Calculated properties

Calculations on the nearest metal to an H on metal at an O vacancy holding one H (charge +1) in low-density a-InGaZnO4 (ρ = 4.75 g/cm³) with HSE06 ΔSCF on r2SCAN geometries (remark: not checked against measurements; a learned potential made the glass; without the cell's charged background, about 0.2 eV higher per unit of positive charge) yield a Zn 2p ⟨ΔEb⟩ over 4 Zn sites (zero at the mean Zn binding energy of the film without defects) of 0.30 eV, a Zn 2p binding energy minus its mean value in the defect-free film (minimum over 4 Zn sites) of -0.03 eV and a shift in Zn 2p core-electron binding energy (ΔCEBE) from the Zn average of the film without defects, maximum of 4 zinc sites of 0.58 eV.